Simulation summary

According to RPBE, the Σ25 (710)[001] symmetric tilt grain boundary in bcc Ta (remark: not checked against measurements) has a work of separation per unit area of 3.75 J m⁻².
At the RPBE level, Cu self-diffusion along the coincidence interface of Cu(111) with bcc Ta(110) (14:10 coincidence cell, rotation angle 10.2°, Ta strained by 3.1% and -2.7%) (remark: the same calculation in r2SCAN missed its lab check; an idealized interface) shows a Cu monovacancy formation energy of 0.58 eV and a self-interstitial formation energy E_f^SIA of Cu of 1.21 eV.
At the PBE0-D3(BJ)//ωB97X-D3(BJ) level, the splitting of a free CF2BrI molecule into neutral CF2I and Br fragments (remark: not checked against measurements) shows an energy required to break the bond at T = 0 K of 2.62 eV.
At the PBEsol level, hexagonal wurtzite GaN having Mg on 18.8% of its cation sites and compensating vacancies on 6.25% of its N sites (zero stress, one Ga39Mg9N45 special quasirandom structure (SQS)) (remark: the same calculation in r2SCAN+rVV10 missed its lab check) shows an ε∞ perpendicular to c of 6.51 and an electronic contribution-only relative permittivity ε∞,33, 3 ∥ c of 6.66.
According to B2GP-PLYP-D3(BJ)//ωB97X-D3(BJ), the gas-phase dissociative ionization e⁻ + EtCHO → CH3CHCHO⁺ + H + 2 e⁻ (parent molecule: propanal) (remark: this method's mean absolute error is over its lab check's limit) has a 0 K thermochemical limit for the reaction of 12.44 eV.
At the RPBE ΔSCF on r2SCAN+rVV10 geometries level, a surface Ru atom (bonded to 6 Al and 4 Ru, and to Cl of the adsorbate; 0.1 Å above the adsorbate-free surface's top heavy atom) beside intact adsorbed PCl3 on bare RuAl(110) (coverage 1.00 per nm²) (remark: its lab check passed, but had no case like this; at best metastable, as a reacted form is lower) shows a ΔEB(Ru 3d5/2) relative to the substrate line of 0.10 eV.
At the vdW-DF2 level, NH on Ru(0001) with one hcp-hollow O per four surface Ru atoms in a (2×2) arrangement (0.99 intact molecules per nm²) shows a shortest bond from adsorbate N to surface Ru of 2.04 Å.
At the r2SCAN + T-matrix and Boltzmann transport level, S_C in 4H-carborundum [No. 186] (4H structure, h site of the C sublattice, defect charge +2, scattering by free carriers omitted, mean over directions) (remark: this method missed its lab check on dopants that give free carriers; the defect's scattering is probably a little low) shows a κ_lat(300 K) at a defect concentration of 1×10¹⁷ cm⁻³ of 428 W m-1 K-1, a kL (300 K, defect conc. 1e18 cm⁻³) of 424 W m-1 K-1, a lattice thermal conductivity at 300 K for a defect concentration of 1 × 10¹⁹ cm⁻³ of 392 W m-1 K-1, a phonon thermal conductivity at 300 K and a defect density of 1 × 10²⁰ cm⁻³ of 284 W m-1 K-1 and a lattice part of the thermal conductivity at 300 K with 1 × 10²¹ defects per cm³ of 149 W m-1 K-1.
At the HSE06 level, Hg_Al in wurtzite aluminium nitride [No. 186] (lowest-energy structure taken separately for each charge) (remark: not checked against measurements) shows a P_min (q = 0), lowest principal value of the elastic dipole tensor Pij (P > 0 for expansion) of 12.0 eV, a median of the three elastic dipole tensor eigenvalues for the defect with charge 0 (positive when the crystal tends to expand) of 16.1 eV and a maximum eigenvalue of the elastic dipole tensor Pij for q = 0 (positive = expansive) of 16.1 eV.
According to r2SCAN on r2SCAN+rVV10 geometries, the adsorbed product of the step O-AlMe(OiPr)* + O3 → O-Al(OiPr)(OOOMe)* (earlier: AlMe2(OiPr) monomer binds at O-H and loses Me as CH4) on silanol-terminated SiO2 (α-cristobalite, (101) face) with 4.9 single ≡Si–OH sites per nm² (adsorption density 0.61 nm⁻²) (remark: the product may have lower forms) has an adsorbate-induced vacuum level shift relative to the adsorbate-free surface of -0.39 eV.
At the rev-vdW-DF2 level, the reaction SiClF3* → SiF3* + Cl* on Si-terminated IrSi(011) (axes b < a < c) shows a Si-Cl bond length in the transition state (breaking bond) of 2.17 Å, an imaginary frequency of the transition state (magnitude, rigid slab) of 110 cm-1, a Bader charge on the adsorbate in the transition state (net) of -0.27 e and a ZPE correction to Ea,fwd of -0.03 eV.
At the ωB97M-V/SMD//B3LYP-D4 with 12 explicit outer waters level, the aqueous equilibrium HBr ⇌ Br⁻ + H⁺ (remark: the method's mean absolute error on like measurements is 1.1 log units; a species often fell apart among outer waters) shows a pK_a at 25 °C of -12.6 and a ΔG°_rxn(25 °C) of -71.7 kJ/mol.
At the CCSD(T)//ωB97X-D3(BJ) level, gaseous Si(vinyl)F2 (name: difluoro(vinyl)silicon) (remark: not checked against measurements) shows a vertical ionisation energy (VIE) of 8.79 eV, an ionization energy (adiabatic) of 7.45 eV, an EA (vertical) of 1.08 eV, an electron affinity E(optimized neutral) − E(optimized anion) of 1.79 eV and a vertical photodetachment energy of the anion of 2.48 eV.
At the r²SCAN level, I4/mmm Pt2Si(112) with a flat, clean surface (surface unit cell of area 137 Å²) shows a top interlayer relaxation Δd12 (negative = contraction) of -2.9 %.
At the r²SCAN level, the (H_i + H_i) complex in cuprite (red copper oxide) (charge 0, C1 symmetry, local vibrational mode: the 4th highest of 6 found about its light atoms, a bend or wag of H across its bond to O) (remark: the structure may be metastable in r2SCAN; the defect has a further local mode, which wasn't calculated) shows a ¹⁶O → ¹⁸O isotope shift of the harmonic frequency for an O atom 0.98 Å from the defect H atom of -2.3 cm-1.
According to PBEsol on HSE06 geometries, Ti on Si's site next to interstitial H in β-Si3N4 [P63/m] (charge 0, spin 1/2, about Cs symmetry, nucleus: Si with 4 N at 1.67 to 1.78 Å, 2.81 Å from the atom with the most spin) (remark: the isotropic part lacks core polarization) has a ²⁹Si isotropic hyperfine coupling constant of -45.2 MHz and a ²⁹Si anisotropic HFCC A_aniso (A∥ = A_iso + 2A_aniso) of -1.01 MHz.
At the r2SCAN+rVV10 level, NaCl-type GaN with Sb substituting 8.33% of the cations (zero stress, one Ga44Sb4N48 special quasirandom structure (SQS)) (remark: this method missed its lab check; a structure has almost no gap, so the k-mesh may be too coarse) shows an energy referenced to the wurtzite polymorph of 811.4 meV per formula unit.
According to LC-ωPBE-D3(BJ)/SMD//B3LYP-D4, the aqueous reaction CH3COOH + Sn(OH)2(CH3)(OSn(OH)2(CH3)) → Sn(OH)2(CH3)(OC(O)(CH3)) + Sn(OH)3(CH3) (undissociated molecules at 1 mol/L in pure water, no explicit solvent) (remark: checked against only a few measurements) has a ΔG of reaction (25 °C) of -18.2 kJ/mol.
According to r²SCAN, hcp Ru(10-10) under a thin melt-quenched Ta layer (overlayer of 26 atoms/nm², averaged over 2 samples, substrate cut with a first interlayer spacing of 0.78 Å, surface cell area 92 Å²) (remark: a learned potential made the layer; the samples are probably one ordered structure) has a d_Ru-Ta (mean, added atom–substrate bonds) of 2.88 Å.
According to rev-vdW-DF2, CH3N(C)CH3(ads) → N(CH3)2(ads) + C(ads) on mixed-terminated (Al/Ni) NiAl(110) (remark: this method missed its lab check) has a forward activation barrier from the adsorbed reactant of 0.93 eV.
According to r²SCAN, an In atom (bonded to 5 O; 2.58 Å from the defect) at interstitial H (charge -1; as a hydroxyl; nearest metals Ga at 2.5 Å, In at 2.5 Å, In at 2.6 Å, In at 2.7 Å and Zn at 2.8 Å) in amorphous In-Ga-Zn oxide (In:Ga:Zn = 1:1:4) (remark: not checked against measurements; a learned potential made the glass; it may ionize in a larger cell; metals trap two of the electrons, and in HSE06 such forms are almost never as stable as charge +1; includes a lasting rearrangement of the glass; without the cell's charged background, about 0.2 eV higher per unit of positive charge; with the core hole its sign may differ) has an initial-state chemical shift of the In 1s binding energy from its mean in the defect-free film of 0.04 eV and an initial-state indium 1s core-electron binding energy minus that of the same atom without the defect of -0.04 eV.
According to rev-vdW-DF2, SiBrCl2* → SiBrCl* + Cl* on the Si-terminated (10-11) surface of hexagonal MoSi2 (remark: the surface itself rearranges) has a Si-Cl bond length in the transition state (breaking bond) of 2.81 Å, an imaginary frequency of the transition state (magnitude, rigid slab) of 118 cm-1, a Bader charge on the adsorbate in the transition state (net) of -0.69 e and a ZPE correction to Ea,fwd of -0.03 eV.
According to rev-vdW-DF2//r2SCAN+rVV10, the etch reaction ZnO(s) + 2 HCl(g) + DME(g) → ZnCl2(DME)(g) + H2O(g) (DME = 1,2-dimethoxyethane) of periodic bulk crystal of ZnO [P63mc] (remark: only r2SCAN+rVV10 has a lab check's verdict) has an overall reaction energy per atom removed of -1.07 eV.
According to r2SCAN+rVV10, a C atom (in C5MoO5; bonded to O and Mo; one of 5 alike) of reacted Mo(CO)6 (split into C5MoO5 (on Ni and Si) and CO (on Ni)) on bare NiSi(010), in the setting Pnma, whose b is the shortest axis (coverage 0.89 per nm²) (remark: the thin slab distorts; the surface is metastable, as it has a lower form; other products may be lower) has a C-O bond distance of 1.15 Å, a C-Mo bond distance of 2.05 Å and a vertical position with respect to the top non-H surface atom prior to adsorption of 2.7 Å.